## Ru(CH2CHCH2)2 + O → Ru(CH2CHCH2)(CH2CHCH) + OH reaction with all species adsorbed on Ru(0001)
RPBE//rev-vdW-DF2 results
remark: a lower path, on which other bonds change too, may exist; the barrier may be far too high, as the path may not begin at the reactant's lowest pose
activation barrier from the separately adsorbed reactants: 1.44 eV

## the reaction Mo((CH3)3CN)2Cl2* + AlH3* → Mo((CH3)3CN)2Cl* + AlH3Cl* on Mo(110)
r2SCAN+rVV10//rev-vdW-DF2 results
remark: the same calculation in rev-vdW-DF2 missed its lab check; a lower path, on which other bonds change too, may exist; the barrier may be far too high, as the path may not begin at the reactant's lowest pose
activation barrier from the separately adsorbed reactants: 0.77 eV

## reaction Ir(Cp)* + O* → Ir(cyclo[CCHCHCHCH])* + OH* on Ir(211)
RPBE//rev-vdW-DF2 results
activation barrier from the separately adsorbed reactants: 1.24 eV

## the reaction Rh(C2H4)2(Cp)* + H* → Rh(C2H4)2* + CpH* on Rh(111) precovered with 5.1 H per nm², 1.57 nm² cell
rev-vdW-DF2 results
remark: this method missed its lab check on clean surfaces' barriers; the barrier may be too low, as DFT didn't follow the whole path; DFT didn't follow the whole path
activation barrier from the separately adsorbed reactants: 1.04 eV